Q: What does DFT (PBEsol) give for the Σ83 (735)[11-2] symmetric tilt grain boundary in diamond-cubic Si (remark: from thin grains and few k-points, so it can be tenths of an eV off)?
A: The highest occupied eigenvalue relative to the bulk VBM is -0.10 eV and the E$_{LUL}$ − E$_{CBM}$,bulk is 0.21 eV.